Computed values

## Li3N4 in I4/mmm
r2SCAN meta-GGA results
density: 1.69 g/cc
energy above the lowest-energy combination of other phases: 108 meV per atom
crystal binding energy relative to isolated atoms: 3.65 eV/atom
density of states at the Fermi level: 0.28 per eV per atom

## CdSc2S4 in Fd-3m
r2SCAN+rVV10 results
density: 3.55 g/cc
energy above the lowest-energy combination of other phases: -22 meV per atom
crystal binding energy relative to isolated atoms: 4.98 eV/atom

## Cu₃K₂Te₃ in P4/nmm
r2SCAN meta-GGA results
density: 5.12 g/cc
energy above the lowest-energy combination of other phases: 54 meV per atom
crystal binding energy relative to isolated atoms: 3.05 eV/atom
density of states at the Fermi level: 0.43 per eV per atom

## BaGe₆ in Im3̄m
r2SCAN meta-GGA results
density: 5.36 g/cc
crystal binding energy relative to isolated atoms: 3.72 eV/atom
density of states at the Fermi level: 0.277 per eV per atom

## anhydrous magnesium chloride in Pnma
DFT (PBE) results
density: 2.25 g/cc
energy above the lowest-energy combination of other phases: 22 meV per atom
crystal binding energy relative to isolated atoms: 3.34 eV/atom
experimental value: MgCl2 (R-3m): cohesive energy = 1032.4 kJ/mol (298 K); MgCl2 (chloromagnesite, R-3m): density = 2.333 g/cm³ (X-ray)

## Y₃Ge in Cmcm
r2SCAN meta-GGA results
density: 4.92 g/cc
energy above the lowest-energy combination of other phases: 31 meV per atom
crystal binding energy relative to isolated atoms: 4.65 eV/atom
density of states at the Fermi level: 0.52 per eV per atom

## TmHCl₂ in P6₃/mmc
optB86b-vdW results
density: 5.35 g/cc
energy above the lowest-energy combination of other phases: -44 meV per atom

## BeLaSi in P6̄m2
DFT (PBE) results
density: 4.81 g/cc
energy above the lowest-energy combination of other phases: -26 meV per atom
crystal binding energy relative to isolated atoms: 4.72 eV/atom
density of states at the Fermi level: 0.74 per eV per atom